According to r2SCAN molecular dynamics, one impact of a neutral 50 eV Ar atom on initially bare Si(100), with buckled dimers (p(2×2)), after adding 13.5 F per nm² (incident at 55° from the normal, on a line that passes 1.98 Å from F 1.0 Å above the top and 0.81 Å from F 0.9 Å above the top, slab at 0 K) (remark: not checked against measurements; the slab is thin for this impact; one trajectory, not a mean) has a kinetic energy of the reflected Ar of 9.33 eV, a share of its energy that the reflected Ar keeps of 18.7 %, an exit angle of the reflected Ar (from the normal) of 54 degrees and a scattering angle of the reflected Ar (from its incident direction) of 75 degrees.